Calculated properties

H/Ge(001)-(2×1), H-covered everywhere but the reaction site, reaction Ga(CH3)2* + H* → GaCH3* + CH4(g) (elimination from an adsorbed fragment; the group's CH3 leaves with the other site's H) at neighbouring atoms of two dimers in one row (Ge-Ga(CH3)2 and Ge-H), 2.56 nm² slab cell; transition-state theory on ωB97M-V//r2SCAN+rVV10 (remark: not checked against measurements); log10 of the rate constant in s⁻¹ at 300 °C -4.6; log10 of the rate constant in s⁻¹ at 400 °C -2.0; log10 of the rate constant in s⁻¹ at 500 °C -0.1
otherwise H-covered Si(001)-2×1, reaction SiH2Cl2(g) → SiH2Cl* + Cl* (dissociative adsorption; SiH2Cl goes to the Ge atom and Cl to the Si atom) at the two atoms of one dimer (bare Si and bare Ge), 2.36 nm² cell; transition-state theory on HSE06-D3(BJ)//r2SCAN+rVV10 (remark: r2SCAN+rVV10 missed its lab check on barriers); log10[k(800 °C)/s⁻¹], starting from the adsorbed state 11.2; log10[k(1000 °C)/s⁻¹], starting from the adsorbed state 11.3